Crystal, Symmetry, Theory, Result
ordered Sc3GeSe0.5S1.5, C2/m, r2SCAN meta-GGA, "Sc 3d orbital occupancy per atom 1.9; scandium 3d band centre (filled states only, Fermi level at zero) -3.06 eV; Ge 4s orbital occupancy per atom 1.4; germanium 4s band centre (filled states only, Fermi level at zero) -8.67 eV; Ge 4p orbital occupancy per atom 3.4; germanium 4p band centre (filled states only, Fermi level at zero) -2.12 eV"
CdAl2Te3Se, P1, r²SCAN+rVV10, Cd 4d orbital occupancy per atom 10; DOS-weighted average of E − E_VBM over occupied Cd 4d states -8.14 eV; Al 3p orbital occupancy per atom 1.8; Te 5s orbital occupancy per atom 1.7; DOS-weighted average of E − E_VBM over occupied Te 5s states -10.58 eV; Te 5p orbital occupancy per atom 4.6
SrEuH2Br2, P4mm, r2SCAN meta-GGA, Eu 5d orbital occupancy per atom 1.2; DOS-weighted average of E − E_VBM over occupied Eu 5d states -4.54 eV; Eu 4f orbital occupancy per atom 7.0; DOS-weighted average of E − E_VBM over occupied Eu 4f states -0.09 eV; H 1s orbital occupancy per atom 1.4; DOS-weighted average of E − E_VBM over occupied H 1s states -3.91 eV
Ag3TeSe, R32, r2SCAN meta-GGA, "Se 4p orbital occupancy per atom 4.8; selenium 4p band centre (filled states only, Fermi level at zero) -2.81 eV"
Ce3Ga4Cl, I4/mcm, r2SCAN meta-GGA, "Ce 5d orbital occupancy per atom 2.0; cerium 5d band centre (filled states only, Fermi level at zero) -2.49 eV; Ce 4f orbital occupancy per atom 1.2; cerium 4f band centre (filled states only, Fermi level at zero) -0.48 eV; Ga 4s orbital occupancy per atom 1.1; gallium 4s band centre (filled states only, Fermi level at zero) -6.25 eV"
SrLa3As4, P2/c, r²SCAN+rVV10, "La 5d orbital occupancy per atom 1.9; La 4f orbital occupancy per atom 0.2; lanthanum 4f band centre (filled states only, Fermi level at zero) -0.67 eV; As 4s orbital occupancy per atom 1.6; arsenic 4s band centre (filled states only, Fermi level at zero) -9.10 eV; As 4p orbital occupancy per atom 4.1"
Bi4MnS7, C2/m, r²SCAN+rVV10, Bi 6s orbital occupancy per atom 1.9; DOS-weighted average of E − E_VBM over occupied Bi 6s states -10.48 eV; Bi 6p orbital occupancy per atom 2.2; Mn 3d orbital occupancy per atom 5.3; DOS-weighted average of E − E_VBM over occupied Mn 3d states -2.95 eV; S 3p orbital occupancy per atom 4.7
Pd8InSb2, C2/m, r2SCAN meta-GGA, "Sb 5s orbital occupancy per atom 1.6; antimony 5s band centre (filled states only, Fermi level at zero) -10.09 eV; Sb 5p orbital occupancy per atom 3.1; antimony 5p band centre (filled states only, Fermi level at zero) -4.43 eV"
BaB2S3O13, Pnma, r2SCAN meta-GGA, Ba 5p orbital occupancy per atom 6.0; DOS-weighted average of E − E_VBM over occupied Ba 5p states -9.72 eV; B 2p orbital occupancy per atom 1.1; DOS-weighted average of E − E_VBM over occupied B 2p states -7.05 eV; S 3p orbital occupancy per atom 1.3; DOS-weighted average of E − E_VBM over occupied S 3p states -6.45 eV
Sc10Sn3Te3, P-62m, r2SCAN meta-GGA, "Te 5s orbital occupancy per atom 1.7; tellurium 5s band centre (filled states only, Fermi level at zero) -13.05 eV; Te 5p orbital occupancy per atom 4.4; tellurium 5p band centre (filled states only, Fermi level at zero) -4.85 eV"
V3InC, Cmcm, r2SCAN meta-GGA, "C 2p orbital occupancy per atom 3.3; carbon 2p band centre (filled states only, Fermi level at zero) -4.56 eV"
LaNi2SnAs, P4/nmm, r2SCAN meta-GGA, "La 5d orbital occupancy per atom 2.3; lanthanum 5d band centre (filled states only, Fermi level at zero) -2.71 eV; La 4f orbital occupancy per atom 0.2; lanthanum 4f band centre (filled states only, Fermi level at zero) -1.80 eV; Ni 3d orbital occupancy per atom 8.9; nickel 3d band centre (filled states only, Fermi level at zero) -1.83 eV"